Computed values

Crystal	Case	Method	Remark	new O-C bond length in the product [Å]
a-SiO2 surface at a coverage of 4.1 F nm⁻²	etch step (*O)SiF3 + CHF3(g) → *OCHF2 + SiF4(g) (CHF3 breaking the last Si-O back bond; once the site has reacted with 1 HF), at the Si that starts bonded to F at 1.56, F at 1.57, F at 1.57 and O at 1.61 Å, whose 1.61 Å bond breaks, 1.45 nm² cell	r2SCAN+rVV10	one patch of a glass that a learned potential made; one site of one small amorphous model; the surface is metastable, as it has a lower form	1.37